Simulation summary

| formula | space group | method | result |
|---|---|---|---|
| InFeMgS<sub>4</sub> | P3m1, no. 156 | DFT-r2SCAN | gain of the lowest order found, collinear or not, over the try's own 35.8 meV per magnetic atom; gain of a non-collinear order with the crystal held 33.1 meV per magnetic atom; angle between the nearest spins that lie on no one line 120 °; gain of a non-collinear order over the lowest collinear one 24.1 meV per magnetic atom; gain of a non-coplanar order over the lowest flat or collinear one 0.0 meV per magnetic atom; lead of the lowest order, collinear or not, over parallel spins 332 meV per magnetic atom |
| Fe<sub>2</sub>ZnO<sub>4</sub> | R-3m, no. 166 | r2SCAN+U | gain of the lowest order found, collinear or not, over the try's own 15.2 meV per magnetic atom; gain of a non-collinear order with the crystal held 17.4 meV per magnetic atom; angle between the nearest spins that lie on no one line 120 °; gain of a non-collinear order over the lowest collinear one 15.2 meV per magnetic atom; gain of a non-coplanar order over the lowest flat or collinear one 0.0 meV per magnetic atom; lead of the lowest order, collinear or not, over parallel spins 188 meV per magnetic atom |
| ScCo<sub>2</sub>KS<sub>4</sub> | P-3m1, no. 164 | DFT-r2SCAN | gain of the lowest order found, collinear or not, over the try's own 1.6 meV per magnetic atom; gain of a non-collinear order with the crystal held 1.0 meV per magnetic atom; gain of a non-collinear order over the lowest collinear one 0.0 meV per magnetic atom; gain of a non-coplanar order over the lowest flat or collinear one 0.0 meV per magnetic atom; lead of the lowest order, collinear or not, over parallel spins 88 meV per magnetic atom; magnetisation with spins free to turn 0.00 T |
| CdMn3S4 | P-43m | DFT-r2SCAN | gain of the lowest order found, collinear or not, over the try's own 14.1 meV per magnetic atom; gain of a non-collinear order with the crystal held 15.0 meV per magnetic atom; angle between the nearest spins that lie on no one line 126 °; gain of a non-collinear order over the lowest collinear one 14.1 meV per magnetic atom; gain of a non-coplanar order over the lowest flat or collinear one 0.7 meV per magnetic atom; lead of the lowest order, collinear or not, over parallel spins 144 meV per magnetic atom |